{"compound": "Ti at a Σ = 19 (116)[1-10] symmetric tilt GB in body-centred cubic Mo", "system": "one solute atom per 0.61 nm²", "method": "r2SCAN meta-GGA", "remark": "not checked against measurements", "FS segregation energy with the solute in its most stable site on either fracture surface, substitutional site in bulk Mo as zero (negative = bound) [eV]": -0.22}